DFT results

1. phi-AgIn2 (I4/mcm): DFT (r2SCAN) (remark: without LO-TO splitting) highest optical phonon frequency at Γ 163 cm-1